Calculated properties

Within r2SCAN+U, beta-cobalt sulfate is found to have an average linear TEC at T = 100 K of 7.5 ppm/°C, an average linear TEC at T = 200 K of 11.0 ppm/°C, an average linear TEC at room temperature of 12.4 ppm/°C, an average linear TEC at T = 400 K of 13.1 ppm/°C, an average linear TEC at T = 500 K of 13.6 ppm/°C and an average linear TEC at T = 700 K of 14.1 ppm/°C. Within HSE06, ThBa2S6 (space group P4_2/nmc) is found to have an electronic contribution to the dielectric constant of 5.18, a refraction index of 2.28, a birefringence Δn of 0.115, a sub-gap reflectivity R of 0.152 and an electronic polarisability of 33.6 Å³ per formula unit. Within r2SCAN+U and HSE06, Fe6MnBa7F34 (space group C2/m) is found to have a strongest infrared line wavenumber of 444 1/cm, an integrated intensity of the strongest infrared absorption band of 1757 km/mol, a ΣI_IR of 13904 km/mol and a wavenumber of the highest-lying longitudinal polar phonon of 584 1/cm. GeTaP3O12 (space group R3c) was studied in r²SCAN, where its maximum clamped-ion Pockels coefficient equals 0.99 pm/V. Within r2SCAN+rVV10, PaRbCs2Se4 (space group P2/m) (remark: without LO-TO splitting) is found to have an ω_max(Γ) of 212 1/cm. BaSi2O2N2 (space group Pbcn) was studied in r²SCAN (remark: has imaginary modes), where its electronic contribution to the dielectric constant equals 3.59, its vibrational part of the static dielectric constant equals 15.7, its refraction index equals 1.89, its birefringence Δn equals 0.049, its sub-gap reflectivity R equals 0.095 and its electronic polarisability equals 10.3 Å³ per formula unit. lithium niobite (LiNbO2) (space group P6_3/mmc) was studied in r²SCAN, where its lattice dilation term of the bandgap temperature coefficient at room temperature equals -0.02 meV/K, its band gap shift due to zero-point lattice expansion equals -7 meV and its band gap shift at room temperature due to zero-point and thermal lattice expansion equals -10 meV. monoclinic gallium(III) selenide was studied in r²SCAN, where its fixed-lattice el-ph contribution to dE_g/dT at room temperature equals -0.61 meV/K, its constant-volume zero-point band-gap renormalisation equals -87 meV and its vibrational correction to the static bandgap at room temperature without lattice expansion equals -225 meV.